DFT results

Q: What does rSCAN give for Cs2SeTeS (Cc, #9) (remark: doubtful: it includes the strain energy of another functional's geometry)?
A: The enthalpy of mixing ΔH<sub>mix</sub> from the Cmc21 end members Cs<sub>2</sub>SeS<sub>2</sub> and Cs<sub>2</sub>SeTe<sub>2</sub> is 20.39 meV per atom.

Task: estimate the GGA-PBEsol result for triclinic ordered Cs<sub>2</sub>SeTe<sub>1.5</sub>S<sub>0.5</sub> (P1).
Answer: enthalpy of mixing ΔH<sub>mix</sub> from the Cmc21 end members Cs<sub>2</sub>SeS<sub>2</sub> and Cs<sub>2</sub>SeTe<sub>2</sub> 9.433 meV per atom